First-principles data

According to LAK ΔSCF on r2SCAN geometries, an Al atom (bonded to 5 O at 1.82 to 2.11 Å and 1 N at 2.00 Å; bonded to the added O; 2.0 Å into the amorphous Al2O3 from the electrode's outer plane) at interstitial O (1.9 Å into the amorphous Al2O3 from the electrode's outer plane) in a stack of amorphous Al2O3 between TiN(001) electrodes (remark: atoms' shifts narrowly missed their lab check; one small model of the interface; the stack has a lower, rebuilt form; includes a wider rearrangement of the stack; the oxide's binding energies are probably too high) has a core-level Al 2p binding energy (from the Fermi level, calibrated to one measured line) of 75.49 eV. According to LAK ΔSCF on r2SCAN geometries, an added Al atom (bonded to 1 O at 1.82 Å and 7 W at 2.65 to 3.05 Å; in the electrode's outer plane) at Al on W's site (in the electrode's outer plane) in a stack of amorphous HfO2 between W(110) electrodes with 6.2 more O per nm² (remark: atoms' shifts narrowly missed their lab check; one small model of the interface; the stack has a lower, rebuilt form; the oxide's binding energies are probably too high) has a core-level Al 2p binding energy (from the Fermi level, calibrated to one measured line) of 72.78 eV. According to r2SCAN ΔSCF, the mean line of the regular Al atoms 3 to 5.5 Å from the metal in the amorphous Al2O3 in a stack of metal-insulator-metal stack (amorphous Al2O3, TaN(001) electrodes) (remark: one small model of the interface; the stack has a lower, rebuilt form; the oxide's binding energies are probably too high) has a core-level Al 2p binding energy (from the Fermi level, calibrated to one measured line) of 76.15 eV. According to PBEsol ΔSCF on r2SCAN geometries, an Al atom (bonded to 1 O at 1.90 Å and 7 Ti at 2.61 to 3.11 Å; 3.2 Å from the defect's centre; in the electrode's outer plane) at Al on Hf's site (2.9 Å into the amorphous HfO2 from the electrode's outer plane) in a stack of metal-insulator-metal stack (amorphous HfO2, Ti3AlC(001) electrodes) (remark: atoms' shifts narrowly missed their lab check; one small model of the interface; includes a wider rearrangement of the stack; the stack's own moments are left out) has a core-level Al 2p binding energy (from the Fermi level, calibrated to one measured line) of 72.78 eV.